Computed values

- Pd3S8 [R-3]: r²SCAN 4d orbital population per Pd atom (occupied states) 8.8, band center ε_4d − EF of occupied Pd states -3.67 eV, 3p orbital population per S atom (occupied states) 4.2, band center ε_3p − EF of occupied S states -4.62 eV
- Cs4ZrO4 [P21/c]: r2SCAN+rVV10 5p orbital population per Cs atom (occupied states) 5.9, centroid of the occupied Cs 5p PDOS (E_VBM = 0) -7.52 eV, 4d orbital population per Zr atom (occupied states) 2.1, centroid of the occupied Zr 4d PDOS (E_VBM = 0) -1.44 eV, 2p orbital population per O atom (occupied states) 5.1, centroid of the occupied O 2p PDOS (E_VBM = 0) -0.81 eV
- Pr3Pt3Sb4 [I-43d]: r²SCAN 5d orbital population per Pr atom (occupied states) 2.2, band center ε_5d − EF of occupied Pr states -2.40 eV, 5d orbital population per Pt atom (occupied states) 9.0, band center ε_5d − EF of occupied Pt states -3.26 eV, 5s orbital population per Sb atom (occupied states) 1.6, band center ε_5s − EF of occupied Sb states -9.35 eV
- Ti4Nb2In [C2/m]: r²SCAN 3d orbital population per Ti atom (occupied states) 2.9, band center ε_3d − EF of occupied Ti states -1.27 eV, 4d orbital population per Nb atom (occupied states) 4.4, band center ε_4d − EF of occupied Nb states -1.62 eV, 5s orbital population per In atom (occupied states) 1.1, band center ε_5s − EF of occupied In states -6.34 eV